Relaxed structures from a DFT study of these cases:
- C on O's site with added H near the interface of amorphous Al2O3 on amorphous InGaZn4O7
- C on O's site near the interface of amorphous Al2O3 on amorphous InGaZn4O7

They can include metastable forms and reference structures, such as a clean host or a free molecule. Learned potentials proposed many of the starting structures, and made any amorphous part.

A periodic cell (Al52CGa11HIn11O154Zn44, charge +2, net moment 1 μB), relaxed in r2SCAN:
274
Lattice="11 0 0 0 11 0 0 0 25.5228" pbc="T T T"
O 2.187 0.31 0.002
Al 3.626 1.344 0.03
Zn 3.57 4.388 0.041
Zn 0.557 1.317 0.153
O 5.526 3.908 0.174
O 8.561 7.739 0.167
Al 10.689 4.572 0.352
Zn 2.266 6.937 0.365
Zn 10.52 7.89 0.399
Zn 5.093 8.616 0.37
Ga 6.657 0.488 0.479
In 7.551 5.801 0.647
O 7.008 9.717 0.58
O 3.216 8.822 0.787
Zn 8.623 2.298 1.389
O 6.009 7.187 1.448
O 3.001 5.581 1.46
O 3.963 1.876 1.692
O 10.434 1.549 1.805
O 7.755 3.967 2.049
O 6.878 1.354 2.087
O 0.891 7.585 2.102
In 7.754 8.438 2.104
O 10.856 4.463 2.152
In 5.702 3.182 2.26
Zn 4.476 6.48 2.399
Zn 1.37 5.685 2.604
O 8.676 6.586 2.571
Zn 2.391 8.868 2.608
Zn 10.716 10.87 2.704
O 9.558 9.341 2.944
Ga 3.071 0.959 3.024
O 1.691 10.676 3.002
Zn 0.344 2.745 3.158
O 4.849 4.835 3.384
Zn 10.499 7.654 3.498
In 8.982 4.782 3.585
O 3.817 7.886 3.635
O 6.986 9.598 3.658
Zn 6.333 0.577 3.789
O 2.174 2.402 3.844
O 4.403 10.953 3.804
O 5.53 2.425 4.355
Zn 5.29 8.929 4.408
O 1.925 5.466 4.498
Ga 8.703 10.024 4.577
O 10.334 0.155 4.745
O 10.193 3.306 4.689
In 3.376 3.867 4.73
O 0.986 8.432 4.83
Zn 5.77 5.697 4.853
O 9.961 6.328 4.995
Zn 1.143 10.395 5.01
Zn 2.62 7.297 5.093
O 7.737 0.487 5.298
O 7.606 4.921 5.263
O 6.382 7.353 5.532
Zn 4.342 0.546 5.663
In 0.303 4.812 5.825
Ga 8.169 6.828 5.847
O 8.951 8.665 5.813
Zn 9.481 1.587 5.85
In 6.496 3.16 6.103
O 5.213 9.823 6.149
O 2.484 0.217 6.163
O 4.742 4.537 6.158
In 10.839 8.053 6.555
O 1.869 3.599 6.661
O 3.392 7.804 6.81
Zn 1.587 1.675 6.944
Zn 6.732 10.918 6.901
O 5.372 1.514 7.05
H 8.902 4.446 6.986
O 8.128 2.281 7.189
Zn 5.415 8.244 7.213
O 9.768 4.449 7.426
O 0.798 6.318 7.361
Zn 2.843 9.633 7.412
O 10.77 1.413 7.498
O 0.89 9.4 7.661
C 8.758 6.974 7.782
Zn 4.806 5.089 8.003
Zn 2.508 6.874 8.239
O 6.577 4.244 8.271
O 6.76 9.695 8.423
Zn 9.901 2.789 8.515
Ga 2.01 3.865 8.521
O 5.529 6.852 8.527
Zn 4.221 1.212 8.58
Zn 0.162 10.86 8.623
Zn 6.999 2.417 8.803
Zn 10.445 5.841 8.774
O 2.542 2.133 8.898
Zn 7.286 5.897 8.869
O 3.9 10.319 8.928
O 3.206 5.112 9.104
In 8.428 8.675 9.142
O 0.397 4.08 9.416
O 9.561 10.307 9.669
O 5.712 1.479 9.915
O 2.531 7.68 9.947
O 8.667 2.284 10.055
Zn 5.729 10.298 10.071
O 10.513 7.012 10.302
O 1.212 10.995 10.273
O 7.532 7.137 10.385
Zn 5.455 7.357 10.39
In 2.881 9.638 10.7
Ga 8.633 0.52 10.784
In 2.141 1.733 11.004
Ga 1.158 7.26 11.07
Zn 3.478 5.135 11.223
O 4.837 8.936 11.282
O 7.242 10.5 11.297
Ga 5.351 2.461 11.425
Ga 8.319 3.521 11.439
O 6.552 3.903 11.377
Zn 0.383 4.429 11.372
Zn 10.813 10.042 11.411
O 3.68 3.214 11.5
O 9.495 4.878 11.675
Zn 8.984 6.99 11.708
O 3.521 0.36 11.81
O 4.948 6.195 11.922
O 1.205 8.835 12.012
O 9.847 0.537 12.134
O 1.713 5.748 12.053
O 0.733 2.714 12.185
O 9.409 8.73 12.557
Zn 6.422 5.342 12.808
O 8.407 2.522 13
Zn 4.751 7.889 13.007
Zn 7.743 9.663 12.988
O 5.615 1.619 13.145
Ga 10.222 2.021 13.202
Al 4.114 0.517 13.438
O 8.023 6.272 13.535
Zn 9.675 5.313 13.733
Zn 0.008 8.608 13.656
O 3.006 7.529 13.846
Al 1.991 6.066 14.001
Zn 4.311 3.259 14.118
O 0.177 6.682 14.135
O 6.397 8.371 14.066
Ga 7.033 2.373 14.216
Zn 1.615 2.684 14.154
O 2.734 4.424 14.208
O 3.206 1.642 14.332
O 6.191 4.083 14.336
O 4.238 9.959 14.332
O 0.248 1.241 14.439
O 10.458 3.725 14.353
O 7.218 10.703 14.586
O 1.242 9.611 14.825
Al 7.6 7.332 14.944
Al 2.86 8.893 14.947
Al 5.813 9.786 15.253
Al 0.377 10.978 15.569
O 7.792 1.894 15.818
O 9.118 7.806 15.783
O 1.736 5.994 15.897
O 9.712 10.412 15.946
Al 8.132 0.184 16.003
O 4.317 5.709 15.993
Al 0.109 6.745 15.987
Al 10.739 3.778 16.086
Al 2.911 4.483 16.128
Al 5.884 4.798 16.07
O 1.474 3.258 16.228
O 4.611 3.259 16.163
O 6.798 6.401 16.174
O 5.34 0.165 16.546
O 10.077 5.414 16.535
O 3.188 8.384 16.59
O 6.439 8.919 16.677
O 7.385 4.177 16.988
Al 9.734 8.958 16.973
O 0.888 0.541 17.078
Al 4.844 1.79 17.117
O 0.336 8.187 17.054
O 9.847 2.876 17.239
Al 3.553 6.508 17.431
Al 1.618 2.011 17.523
Al 8.571 5.353 17.549
Al 7.953 2.552 17.558
O 7.743 0.018 17.741
Al 6.442 7.463 17.777
Al 1.918 8.634 17.839
O 3.282 1.534 17.923
O 3.033 4.752 17.906
Al 6.089 10.254 17.984
O 6.17 2.34 18.215
O 5.069 6.513 18.416
O 7.814 6.616 18.533
O 2.45 7.196 18.637
O 9.479 9.426 18.663
O 2.216 10.043 18.816
O 1.099 2.951 18.913
O 5.945 8.808 19.045
O 8.791 1.909 19.105
Al 10.21 3.074 19.108
O 9.185 4.577 19.093
Al 3.331 0.346 19.245
O 5.093 0.14 19.32
Al 8.947 0.144 19.25
Al 2.512 4.196 19.48
Al 5.749 3.101 19.732
O 3.946 3.114 20.088
O 6.476 4.694 20.057
O 1.139 5.297 20.073
Al 5.208 5.927 20.084
O 0.734 8.409 20.122
Al 10.004 8.5 20.061
Al 8.194 5.622 20.156
O 10.676 0.252 20.256
Al 2.027 6.961 20.342
Al 1.182 10.143 20.416
O 9.338 6.991 20.467
O 3.579 5.581 20.629
Al 5.032 8.646 20.564
O 7.752 10.793 20.553
O 2.447 0.421 20.783
Al 6.106 0.348 20.871
O 10.544 3.028 20.943
O 3.303 8.34 20.978
O 5.901 2.071 21.155
O 5.862 7.165 21.179
Al 0.578 4.361 21.428
O 9.534 9.184 21.646
Al 10.746 1.426 21.67
O 5.292 9.983 21.656
Al 4.241 2.635 21.844
O 2.2 3.754 22.046
O 8.385 5.542 22.03
O 1.835 6.638 22.145
Al 9.036 7.29 22.195
Al 8.405 10.473 22.226
O 0.957 10.06 22.354
O 9.232 1.12 22.512
Al 3.294 5.337 22.51
Al 2.352 0.312 22.578
O 3.957 1.145 22.77
O 4.717 4.085 22.81
Al 2.974 8.071 22.755
O 1.066 1.608 22.946
O 6.835 0.316 22.988
O 10.801 4.804 22.974
O 7.636 7.939 22.997
Al 5.978 7.221 23.076
O 4.215 6.831 23.155
Al 8.965 4.572 23.345
O 10.44 7.489 23.291
O 7.554 3.378 23.397
Al 10.62 9.31 23.371
Al 5.068 10.561 23.383
Al 7.898 1.658 23.533
O 3.258 9.842 23.495
Al 0.825 6.35 23.665
Al 1.649 3.263 23.775
O 8.968 9.942 23.898
Al 6.042 4.217 23.992
O 2.289 5.091 24.096
O 5.76 8.863 24.093
O 6.537 5.882 24.204
O 1.942 7.858 24.238
Al 7.704 8.881 24.549
O 3.031 2.735 24.754
Al 2.129 9.561 25.019
O 5.053 0.407 25.079
O 0.407 3.158 25.114
O 9.08 4.723 25.132
O 0.301 9.542 25.094
O 8.032 1.462 25.258
O 0.353 6.138 25.44

A periodic cell (Al52CGa11HIn11O154Zn44, charge +3), relaxed in r2SCAN:
274
Lattice="11 0 0 0 11 0 0 0 25.5228" pbc="T T T"
Zn 3.616 4.416 0.037
Zn 0.596 1.324 0.149
O 5.646 3.973 0.157
Al 10.689 4.584 0.343
Zn 2.301 6.959 0.407
O 8.575 7.598 0.365
Zn 10.563 7.893 0.394
Zn 5.122 8.621 0.368
Ga 6.711 0.45 0.536
In 7.354 5.651 0.494
O 7.058 9.67 0.666
O 3.273 8.854 0.781
Zn 8.661 2.35 1.397
O 6.017 7.121 1.372
O 3.041 5.566 1.472
O 4.027 1.917 1.652
O 10.453 1.57 1.798
O 6.926 1.38 2.139
O 7.814 4.057 2.073
O 1.026 7.617 2.06
O 10.818 4.524 2.15
In 7.709 8.328 2.225
In 5.738 3.167 2.266
Zn 4.513 6.465 2.41
Zn 1.394 5.688 2.625
Zn 2.531 8.951 2.61
Zn 10.69 10.86 2.644
O 1.697 10.728 2.923
Ga 3.108 0.992 2.965
O 9.585 9.279 2.967
Zn 0.353 2.754 3.163
O 5.004 4.832 3.368
In 9.067 4.856 3.599
O 7.927 6.686 3.584
O 3.887 7.891 3.609
Zn 10.827 7.867 3.551
O 7.033 9.588 3.749
O 4.404 10.919 3.72
Zn 6.338 0.537 3.801
O 2.205 2.436 3.782
O 5.376 2.386 4.451
O 2.068 5.475 4.477
Zn 5.289 8.942 4.503
O 10.306 6.334 4.634
Ga 8.741 10.083 4.61
O 10.336 0.198 4.7
O 10.226 3.327 4.695
In 3.478 3.862 4.661
Zn 5.915 5.728 4.832
O 1.177 8.589 4.853
Zn 1.215 10.573 4.914
Zn 2.744 7.282 5.087
O 7.718 0.49 5.38
Ga 8.178 7.145 5.439
O 7.734 4.615 5.496
Zn 4.358 0.648 5.578
O 6.287 7.412 5.63
Zn 9.443 1.658 5.836
In 0.345 4.907 5.769
O 9.069 8.725 5.907
O 2.505 0.346 6.123
O 4.784 4.598 6.121
In 6.394 3.083 6.24
O 5.027 9.854 6.218
C 8.276 5.477 6.56
In 0.014 8.257 6.551
O 1.81 3.662 6.668
O 3.373 7.77 6.839
Zn 1.515 1.733 6.89
Zn 6.642 10.829 6.912
O 5.36 1.465 7.149
O 9.448 4.945 7.173
O 8.118 2.334 7.302
H 7.5 5.51 7.327
O 0.7 6.436 7.334
Zn 5.415 8.16 7.276
Zn 3.004 9.706 7.304
O 10.72 1.504 7.481
O 1.025 9.5 7.767
Zn 4.611 5.095 7.956
Zn 2.406 6.913 8.23
Zn 9.698 2.953 8.335
O 6.63 9.581 8.413
Ga 1.869 3.867 8.524
O 6.216 4.067 8.492
Zn 4.14 1.277 8.623
Zn 0.125 10.953 8.614
Zn 10.38 5.862 8.719
O 5.396 6.768 8.67
O 2.462 2.177 8.944
Zn 6.923 2.299 8.854
O 3.811 10.391 8.982
O 3.018 5.141 9.127
O 0.167 4.072 9.28
Zn 6.733 5.539 9.565
O 9.518 10.313 9.624
In 8.06 8.834 9.659
O 5.66 1.408 10.03
O 2.619 7.7 9.973
O 8.605 2.294 10.099
Zn 5.563 10.339 10.096
O 10.571 7 10.218
O 1.093 0.075 10.328
O 7.784 6.925 10.271
Zn 4.667 7.417 10.274
In 2.752 9.746 10.72
Ga 8.621 0.545 10.764
In 2.09 1.776 11.044
Ga 1.179 7.253 11.042
O 7.303 10.29 11.164
Zn 0.316 4.437 11.285
Zn 3.417 5.091 11.304
O 4.715 9.002 11.33
O 6.541 3.998 11.357
Zn 10.738 10.05 11.411
Ga 5.339 2.506 11.459
O 3.661 3.213 11.531
Ga 8.304 3.531 11.47
O 9.482 4.885 11.721
Zn 9.085 6.904 11.721
O 3.433 0.401 11.867
O 4.897 6.208 11.89
O 1.657 5.734 12.028
O 1.158 8.833 11.964
O 0.638 2.748 12.15
O 9.707 0.491 12.214
O 9.394 8.691 12.495
Zn 6.379 5.421 12.849
O 8.371 2.561 13.032
Zn 4.748 7.912 13.011
Zn 7.776 9.662 13.023
O 5.613 1.625 13.148
Ga 10.183 2.017 13.216
Al 4.087 0.539 13.47
O 8.012 6.274 13.57
Zn 10.999 8.598 13.633
Zn 9.635 5.278 13.802
O 2.978 7.529 13.827
Al 1.948 6.075 14.008
O 0.137 6.681 14.12
O 6.392 8.373 14.069
Zn 1.589 2.69 14.179
Zn 4.292 3.288 14.173
O 2.699 4.435 14.202
Ga 7.002 2.401 14.253
O 6.161 4.113 14.335
O 4.226 9.967 14.343
O 0.28 1.202 14.367
O 3.206 1.675 14.377
O 10.441 3.691 14.387
O 7.215 10.705 14.579
O 1.222 9.592 14.802
Al 2.846 8.886 14.945
Al 7.592 7.341 14.974
Al 5.805 9.792 15.26
Al 0.375 10.975 15.549
O 7.774 1.897 15.833
O 9.132 7.811 15.794
O 1.686 6.003 15.884
O 9.704 10.42 15.937
Al 8.121 0.187 16.011
O 4.29 5.72 15.992
Al 0.061 6.771 15.984
Al 10.73 3.781 16.119
Al 2.863 4.523 16.136
Al 5.864 4.806 16.098
O 1.464 3.262 16.24
O 4.641 3.269 16.191
O 6.78 6.407 16.19
O 10.056 5.416 16.534
O 5.354 0.169 16.551
O 3.184 8.39 16.588
O 6.467 8.924 16.673
O 0.906 0.531 17.044
O 7.376 4.176 17.004
Al 9.738 8.98 16.99
Al 4.853 1.794 17.136
O 0.334 8.203 17.062
O 9.833 2.874 17.26
Al 1.62 1.992 17.52
Al 3.564 6.519 17.453
Al 7.948 2.548 17.582
Al 8.571 5.339 17.57
O 7.752 0.026 17.756
Al 6.454 7.465 17.786
Al 1.92 8.65 17.843
O 3.288 1.531 17.933
O 3.014 4.773 17.904
Al 6.101 10.256 17.988
O 6.175 2.334 18.244
O 5.082 6.509 18.422
O 7.822 6.611 18.542
O 2.454 7.213 18.647
O 9.487 9.438 18.685
O 2.223 10.044 18.843
O 1.098 2.94 18.913
O 5.954 8.807 19.041
O 8.793 1.909 19.136
Al 10.213 3.064 19.129
O 9.201 4.578 19.113
O 5.1 0.126 19.329
Al 8.957 0.146 19.278
Al 3.338 0.347 19.258
Al 2.506 4.189 19.463
Al 5.746 3.107 19.755
O 3.936 3.12 20.075
O 6.486 4.697 20.082
O 1.155 5.286 20.094
Al 5.226 5.939 20.096
Al 10.012 8.521 20.092
Al 8.211 5.628 20.168
O 0.739 8.407 20.157
O 10.696 0.238 20.286
Al 2.04 6.964 20.351
Al 1.211 10.136 20.438
O 9.324 7.019 20.484
O 3.596 5.6 20.637
Al 5.04 8.663 20.564
O 7.773 10.79 20.591
O 2.474 0.428 20.812
Al 6.121 0.349 20.868
O 10.558 3.007 20.97
O 3.316 8.356 20.987
O 5.869 2.059 21.168
O 5.893 7.189 21.179
Al 0.607 4.334 21.441
Al 10.77 1.405 21.702
O 9.549 9.18 21.7
O 5.325 9.985 21.674
Al 4.183 2.623 21.833
O 8.443 5.513 22.027
O 2.235 3.729 22.055
O 1.854 6.646 22.157
Al 9.072 7.266 22.224
Al 8.408 10.451 22.278
O 0.985 10.056 22.387
Al 3.317 5.35 22.504
Al 2.375 0.306 22.611
O 9.277 1.075 22.575
O 3.969 1.149 22.824
O 4.711 4.069 22.775
Al 2.99 8.079 22.763
O 6.866 0.307 23.027
O 1.089 1.607 22.984
O 10.848 4.778 22.997
Al 5.995 7.236 23.055
O 7.692 7.869 23.092
O 4.236 6.847 23.153
Al 9.014 4.528 23.326
O 10.469 7.48 23.329
O 7.591 3.339 23.372
Al 10.638 9.306 23.392
Al 5.113 10.556 23.403
O 3.298 9.833 23.509
Al 7.936 1.629 23.575
Al 0.868 6.35 23.685
Al 1.681 3.277 23.795
Al 6.058 4.163 23.89
O 8.976 9.893 23.971
O 2.321 5.099 24.095
O 6.518 5.831 24.081
O 5.818 8.862 24.114
O 1.973 7.858 24.264
Al 7.745 8.809 24.644
O 3.09 2.769 24.759
Al 2.164 9.567 25.025
O 5.115 0.392 25.112
O 0.451 3.174 25.147
O 9.074 4.701 25.118
O 0.33 9.549 25.119
O 8.051 1.465 25.305
O 2.232 0.328 25.503
Al 3.68 1.352 25.515
O 0.376 6.138 25.454

A periodic cell (Al52CGa11HIn11O154Zn44, charge +3), relaxed in r2SCAN:
274
Lattice="11 0 0 0 11 0 0 0 25.5228" pbc="T T T"
O 2.192 0.287 0.038
Al 3.623 1.327 0.009
Zn 0.548 1.295 0.108
O 5.511 3.847 0.137
Zn 3.579 4.311 0.059
Zn 2.5 6.796 0.075
O 8.593 7.777 0.208
Al 10.688 4.582 0.323
Zn 5.103 8.654 0.371
Ga 6.654 0.488 0.48
Zn 10.563 7.881 0.466
In 7.572 5.849 0.637
O 7.021 9.725 0.618
O 3.204 8.756 0.738
Zn 8.636 2.306 1.351
O 3.007 5.585 1.422
O 5.99 7.223 1.443
O 3.952 1.88 1.671
O 10.422 1.52 1.785
O 7.751 3.935 2.014
O 6.859 1.368 2.097
O 10.834 4.459 2.128
In 5.698 3.18 2.194
O 0.756 7.629 2.213
In 7.728 8.438 2.166
Zn 4.471 6.488 2.366
Zn 1.335 5.754 2.475
O 8.556 6.547 2.549
Zn 2.348 8.814 2.513
Zn 10.7 10.834 2.661
Ga 3.028 0.927 2.962
O 1.654 10.623 2.977
Zn 0.326 2.743 3.117
O 9.507 9.344 3.097
O 4.868 4.806 3.302
In 8.975 4.77 3.526
O 3.78 7.888 3.596
Zn 10.516 7.709 3.706
O 6.946 9.652 3.711
O 4.359 10.915 3.737
Zn 6.243 0.625 3.76
O 2.131 2.365 3.788
Zn 5.137 9.071 4.342
O 1.963 5.476 4.388
O 5.278 2.382 4.464
Ga 8.614 10.308 4.506
In 3.399 3.812 4.617
O 10.294 0.25 4.739
O 10.232 3.367 4.704
Zn 5.724 5.688 4.782
O 9.881 6.259 4.983
O 0.947 8.463 5.025
Zn 1.135 10.433 4.957
Zn 2.625 7.287 5.062
O 7.53 4.739 5.17
O 7.64 0.691 5.35
Zn 4.36 0.696 5.596
In 0.396 4.895 5.692
O 6.457 7.166 5.653
Zn 9.508 1.744 5.859
O 2.515 0.233 6.092
O 4.661 4.559 6.097
Ga 8.146 6.354 6.061
O 8.489 9.159 6.092
In 6.434 3.162 6.153
O 5.061 9.8 6.169
O 1.784 3.57 6.62
C 8.967 8.131 6.591
O 3.4 7.684 6.781
Zn 1.594 1.643 6.909
Zn 6.648 10.801 6.875
In 0.128 8.174 6.953
O 5.495 1.482 7.132
Zn 5.487 8.085 7.127
O 8.393 2.705 7.283
Zn 3.177 9.657 7.289
O 0.768 6.171 7.41
O 10.804 1.296 7.502
H 8.616 4.402 7.525
O 8.766 5.375 7.731
Zn 4.648 5.071 7.941
O 1.34 9.349 8.044
O 6.299 4.091 8.3
Zn 2.528 6.858 8.252
O 6.717 9.598 8.389
Ga 1.912 3.848 8.466
Zn 4.249 1.304 8.618
Zn 9.946 2.603 8.598
O 5.483 6.764 8.573
Zn 0.29 10.816 8.676
Zn 7.027 2.376 8.781
Zn 10.405 5.761 8.826
O 2.53 2.152 8.897
O 3.934 10.412 8.957
O 3.081 5.071 9.126
Zn 7.087 5.67 9.073
O 0.222 3.969 9.297
In 8.146 8.853 9.643
O 9.613 10.315 9.653
O 5.789 1.429 9.966
O 2.755 7.607 10.006
O 8.661 2.239 10.107
Zn 5.648 10.334 10.069
O 10.658 6.995 10.237
O 7.783 6.97 10.275
Zn 4.898 7.346 10.269
O 1.197 0.062 10.383
In 2.856 9.691 10.658
Ga 8.679 0.506 10.818
In 2.203 1.758 11.044
Ga 1.276 7.227 11.052
O 7.361 10.267 11.174
O 6.593 3.94 11.341
Zn 0.396 4.405 11.339
Zn 3.487 5.074 11.272
O 4.82 8.959 11.287
Ga 5.421 2.464 11.436
O 3.744 3.191 11.517
Ga 8.348 3.528 11.459
Zn 10.837 10.045 11.46
O 9.543 4.87 11.67
Zn 9.13 6.897 11.693
O 3.585 0.367 11.79
O 4.937 6.189 11.903
O 1.724 5.698 12.036
O 1.253 8.813 11.959
O 0.711 2.7 12.142
O 9.781 0.467 12.246
O 9.455 8.67 12.497
Zn 6.436 5.382 12.787
O 8.434 2.546 13.013
Zn 4.783 7.895 12.992
Zn 7.817 9.606 13.034
O 5.694 1.584 13.123
Ga 10.243 2.011 13.223
Al 4.171 0.503 13.421
O 8.054 6.245 13.539
Zn 0.057 8.564 13.628
Zn 9.686 5.282 13.787
O 3.022 7.508 13.828
Al 2.013 6.046 14.022
Zn 4.337 3.266 14.116
O 0.2 6.655 14.127
O 6.43 8.345 14.059
Ga 7.054 2.389 14.228
Zn 1.645 2.661 14.184
O 2.744 4.404 14.204
O 3.26 1.645 14.288
O 6.197 4.09 14.311
O 4.27 9.941 14.314
O 0.317 1.207 14.397
O 10.492 3.694 14.365
O 7.247 10.671 14.573
O 1.261 9.586 14.786
Al 2.884 8.877 14.93
Al 7.624 7.306 14.95
Al 5.834 9.768 15.254
Al 0.404 10.954 15.55
O 7.809 1.879 15.811
O 9.146 7.795 15.771
O 1.748 5.975 15.9
O 9.732 10.401 15.922
Al 8.152 0.17 15.995
O 4.329 5.697 15.988
Al 0.125 6.738 15.989
Al 10.767 3.767 16.103
Al 2.935 4.462 16.139
Al 5.897 4.789 16.069
O 1.5 3.235 16.232
O 4.635 3.245 16.156
O 6.817 6.385 16.178
O 5.366 0.153 16.534
O 10.088 5.403 16.523
O 3.209 8.382 16.574
O 6.462 8.904 16.675
O 0.928 0.503 17.049
O 7.401 4.158 16.973
O 0.359 8.188 17.039
Al 9.756 8.954 16.964
Al 4.862 1.775 17.116
O 9.861 2.861 17.238
Al 3.568 6.492 17.433
Al 1.63 1.972 17.52
Al 8.579 5.338 17.543
Al 7.968 2.536 17.56
O 7.763 0.011 17.732
Al 6.456 7.454 17.783
Al 1.943 8.638 17.824
O 3.302 1.523 17.924
O 3.057 4.737 17.908
Al 6.11 10.244 17.982
O 6.183 2.331 18.215
O 5.08 6.509 18.42
O 7.827 6.602 18.531
O 2.454 7.189 18.62
O 9.493 9.415 18.656
O 2.24 10.025 18.828
O 1.109 2.925 18.905
O 5.966 8.8 19.046
O 8.805 1.898 19.107
Al 10.222 3.06 19.106
O 9.194 4.564 19.088
Al 8.961 0.133 19.248
Al 3.345 0.334 19.246
O 5.109 0.13 19.313
Al 2.513 4.171 19.465
Al 5.753 3.098 19.727
O 3.947 3.107 20.095
O 6.481 4.689 20.055
O 1.147 5.279 20.052
Al 8.203 5.611 20.149
Al 5.214 5.924 20.091
O 0.739 8.395 20.127
Al 10.01 8.49 20.058
O 10.686 0.239 20.256
Al 2.03 6.947 20.322
Al 1.195 10.129 20.409
O 9.345 6.98 20.466
O 7.76 10.789 20.548
O 3.584 5.582 20.633
Al 5.039 8.642 20.558
O 2.454 0.417 20.783
Al 6.116 0.343 20.863
O 10.556 3.025 20.943
O 3.306 8.337 20.961
O 5.908 2.067 21.152
O 5.856 7.163 21.197
Al 0.582 4.368 21.42
O 9.523 9.173 21.643
Al 10.749 1.419 21.663
O 5.294 9.981 21.651
Al 4.258 2.629 21.844
O 8.372 5.542 22.026
O 2.19 3.766 22.065
O 1.826 6.62 22.131
Al 9.019 7.295 22.188
Al 8.409 10.473 22.222
O 0.963 10.046 22.359
O 9.235 1.123 22.508
Al 3.293 5.342 22.502
Al 2.358 0.306 22.571
Al 2.956 8.089 22.719
O 3.962 1.147 22.778
O 4.716 4.09 22.805
O 6.836 0.318 22.982
O 1.064 1.593 22.951
O 10.802 4.809 22.972
O 7.638 7.926 23.031
Al 5.97 7.236 23.093
O 4.195 6.856 23.18
Al 8.964 4.574 23.332
O 10.413 7.487 23.293
O 7.559 3.381 23.395
Al 10.617 9.304 23.381
Al 5.076 10.559 23.376
Al 7.896 1.659 23.523
O 3.262 9.846 23.492
Al 0.785 6.363 23.639
Al 1.632 3.252 23.763
O 8.971 9.953 23.896
Al 6.046 4.218 23.979
O 2.314 5.115 24.114
O 5.774 8.884 24.104
O 6.51 5.886 24.23
O 1.896 7.888 24.178
Al 7.726 8.887 24.572
O 2.999 2.709 24.742
Al 2.116 9.55 25.007
O 5.054 0.392 25.084
O 0.391 3.152 25.102
O 9.082 4.751 25.114
O 0.293 9.55 25.114
O 8.021 1.459 25.252
O 0.394 6.145 25.452
